Calculated properties

Formula	Symmetry	System	Method	Phononic part of the thermal conductivity [W/m·K]	κ_L (isotopically pure) [W/m·K]	Lattice thermal conductivity including grain-boundary scattering (100 nm grains) [W/m·K]	Phonon thermal diffusivity D_ph [mm²/s]	C_V/V [MJ/(m³ K)]	Heat-capacity-weighted anharmonic linewidth (% of frequency)
orthorhombic AlCa3N3	Cmce	300 K	r²SCAN	4.5	4.5	3.3	1.9	2.31	2.5